DFT results

crystal; symmetry; system; theory; remark; result
ScGeGaTe4; -; two-dimensional structure; GGA-PBEsol; -; density of states within about 0.2 eV of the Fermi level 0.377 states/eV per atom
trigonal ordered InP0.5Sb0.5; No. 156; -; SevenNet-l3i5 (machine-learned potential); -; lowest optical phonon at the zone centre (negative if imaginary) 47.54 cm⁻¹
rhombohedral Ti2CN; No. 166; uniaxial strain ε = +4.5% along [1-100]; GGA-PBE; -; volume 10.2 Å³/atom
trigonal WMoS2Se2; No. 156; biaxial ε_∥ = +2.4%, (0001) plane; GFN1-xTB (tight binding); -; lowest optical phonon at the zone centre (negative if imaginary) 20.23 cm⁻¹
monoclinic YSc2Ga3N6; No. 5; -; GGA-PBEsol; -; volume 10.9 Å³/atom
rhombohedral ZnGeTi2O6; No. 146; biaxial ε_∥ = -3%, (0001) plane; r²SCAN; -; volume 11.0 Å³/atom
orthorhombic TiSi2O6; No. 21; C222 site ordering, fraction of unlike pairs = 33%; SevenNet-l3i5 (machine-learned potential); -; energy relative to the C222 order with 67% unlike pairs 12.45 meV/atom
hexagonal WSSe; No. 187; biaxial ε_∥ = +1.6%, (0001) plane; GFN1-xTB (tight binding); -; "energy relative to the unstrained cell 6.144 meV/atom; mean in-plane stress, positive in tension 3.322 GPa"
hexagonal ordered Co2Ge0.5Sn0.5; No. 187; -; MACE-MPA-0 (machine-learned potential); -; "shear modulus (Hill average) 40.17 GPa; Young's modulus (Hill average) 112.3 GPa; elastic constant C11 273.6 GPa; elastic constant C12 196.3 GPa; elastic constant C13 97.96 GPa; elastic constant C33 315.3 GPa"
orthorhombic Co3NiSi8; No. 65; -; LAK; -; density of states within about 0.4 eV of the Fermi level 0.240 states/eV per atom
orthorhombic ordered Ga0.2Al0.8P; No. 44; uniaxial strain ε = +0.5% along [010]; r²SCAN; doubtful; electron effective mass 0.34 m_e
rhombohedral ScAlO3; No. 161; uniaxial strain ε = -2.4% along [0001]; rigid-ion Morse (force field); -; "energy relative to the unstrained cell 4.654 meV/atom; uniaxial stress, positive in tension -6.179 GPa"